Computed values

## β-Si3N4(0001) with 6.0 OH and 6.0 NH per nm², carrying the product of O-H* + MoO2Br2 → O-MoO2Br* + HBr, reaction MoO2Br* + H2 → MoHO2* + HBr, 1.50 nm² cell, gas at 10 Pa
transition-state theory on ωB97M-V//r2SCAN+rVV10 results
remark: not checked against measurements; the reference surface relaxed to a lower form; the slab has a lower form
log10(net TOF / s⁻¹) at 150 °C, without competing reactions: -14.8
log10(net TOF / s⁻¹) at 250 °C, without competing reactions: -11.6
log10(net TOF / s⁻¹) at 350 °C, without competing reactions: -9.4
log10(net TOF / s⁻¹) at 450 °C, without competing reactions: -7.8

## bare Ru(0001), reaction Hf(NMe2)4 → Hf(NMe2)3* + NMe2* (Hf(NMe2)4 = tetrakis(dimethylamido)hafnium) at a full inhibitor layer of HCOOH (bound by HCOOH → CHO2* + ½ H2; 7.6 per nm²), 1.57 nm² cell, gas at 10 Pa
transition-state theory on r2SCAN+rVV10 results
remark: not checked against measurements; from a constrained structure, not a true saddle; the final products' energy is unknown; the inhibitors move aside, over an unknown barrier; with estimated vibrations
log10(net TOF / s⁻¹) at 150 °C, without competing reactions: -53.2
log10(net TOF / s⁻¹) at 250 °C, without competing reactions: -44.4
log10(net TOF / s⁻¹) at 350 °C, without competing reactions: -38.3

## bare W(110), reaction [C4H12NSi]* + Mo(NtBu)2(NMe2)2 → NMe2* + [C4H12NSi]Mo(NtBu)2(NMe2)* (Mo(NtBu)2(NMe2)2 = bis(tert-butylimido)bis(dimethylamido)molybdenum) at a full inhibitor layer of bis(dimethylamino)dimethylsilane (bound by SiMe2(NMe2)2 → SiC4H12N* + C2H6N*; 1.3 per nm²), 1.48 nm² cell, gas at 10 Pa
transition-state theory on optB88-vdW//r2SCAN+rVV10 results
remark: not checked against measurements; a higher saddle may lie on the way; with estimated vibrations
log10(net TOF / s⁻¹) at 150 °C, without competing reactions: -36.1
log10(net TOF / s⁻¹) at 250 °C, without competing reactions: -30.5
log10(net TOF / s⁻¹) at 350 °C, without competing reactions: -26.6

## amorphous SiO2 with 4.1 OH per nm², reaction [C4H10O3P]* + Ru(PhEt)(Et-chd) → [C4H10O3P]Ru(PhEt)* + Et-chd (Ru(PhEt)(Et-chd) = (1-ethyl-1,4-cyclohexadiene)(ethylbenzene)ruthenium) at a full inhibitor layer of butylphosphonic acid (bound by BuPO3H2 + OH* → PC4H10O3* + H2O; 3.4 per nm²), less one molecule per cell,, 1.45 nm² cell, gas at 10 Pa
transition-state theory on optB88-vdW//r2SCAN+rVV10 results
remark: not checked against measurements; a spectator ligand has slipped on or left its metal; from a constrained structure, not a true saddle; one patch of a glass that a learned potential made; the constraint may raise the top; the products lie above the transition state; the separated products may be too high; the slab has a lower form; with estimated vibrations
log10(net TOF / s⁻¹) at 150 °C, without competing reactions: -21.2
log10(net TOF / s⁻¹) at 250 °C, without competing reactions: -15.5
log10(net TOF / s⁻¹) at 350 °C, without competing reactions: -12.4

## amorphous HfO2 with 6.7 OH per nm², reaction O-H* + Hf(MeCp)2Me(OMe) → O-Hf(MeCp)2Me* + MeOH (Hf(MeCp)2Me(OMe) = methoxo(methyl)bis(methylcyclopentadienyl)hafnium) at a full inhibitor layer of aniline (bound by aniline + OH* → C6H6N* + H2O; 4.2 per nm²), 1.19 nm² cell, gas at 10 Pa
transition-state theory on HSE06-D3(BJ)//r2SCAN+rVV10 results
remark: not checked against measurements; a surface atom is drawn up, over an unknown barrier; from a constrained structure, not a true saddle; one patch of a glass that a learned potential made; the final products' energy is unknown; with estimated vibrations
log10(net TOF / s⁻¹) at 150 °C, without competing reactions: -40.7
log10(net TOF / s⁻¹) at 250 °C, without competing reactions: -33.7
log10(net TOF / s⁻¹) at 350 °C, without competing reactions: -28.9

## amorphous Al2O3 with 7.2 OH per nm², reaction [C3H4F3S]* + MoCl5 → Cl* + [C3H4F3S]MoCl4 at a full inhibitor layer of CF3C2H4SH (bound by CF3C2H4SH + OH* → C3H4SF3* + H2O; 2.7 per nm²), less one molecule per cell,, 1.11 nm² cell, gas at 10 Pa
transition-state theory on rev-vdW-DF2//r2SCAN+rVV10 results
remark: not checked against measurements; from a constrained structure, not a true saddle; one patch of a glass that a learned potential made; the products lie above the transition state; the slab has a lower form; with estimated vibrations
log10(net TOF / s⁻¹) at 250 °C, without competing reactions: 4.1
log10(net TOF / s⁻¹) at 400 °C, without competing reactions: 4.1
log10(net TOF / s⁻¹) at 550 °C, without competing reactions: 3.9

## bare TiN(100) slab, reaction SiMe3(OMe) → C4H11OSi* + H* (by C-H scission, with the H going to the surface's N; SiMe3(OMe) = methoxytrimethylsilane), at a gas pressure of 10 Pa, in a 1.16 nm² simulation cell
transition-state theory on rev-vdW-DF2//r2SCAN+rVV10 results
remark: this method missed its lab check on sticking probabilities; the product can fall back, so it assumes a further step that takes 1 s; with estimated vibrations
log10(net TOF / s⁻¹) at 150 °C, without competing reactions: -15.1
log10(net TOF / s⁻¹) at 250 °C, without competing reactions: -15.0
log10(net TOF / s⁻¹) at 350 °C, without competing reactions: -14.9
log10(net TOF / s⁻¹) at 450 °C, without competing reactions: -14.9

## clean (111) surface of copper, reaction C4H10N* → C4H9* + HN* at a full inhibitor layer of butylamine (bound by BuNH2 → C4H10N* + ½ H2; 6.1 per nm²), 1.48 nm² supercell
transition-state theory on optB88-vdW//r2SCAN+rVV10 results
remark: r2SCAN+rVV10 missed its lab check on layers' densities and losses; the product can fall back, so it assumes a further step that takes 1 s; the products may lie far above their lowest places; with estimated vibrations
log10(net TOF / s⁻¹) at 150 °C, without competing reactions: -18.0
log10(net TOF / s⁻¹) at 250 °C, without competing reactions: -14.6
log10(net TOF / s⁻¹) at 350 °C, without competing reactions: -12.3
log10(net TOF / s⁻¹) at 450 °C, without competing reactions: -10.6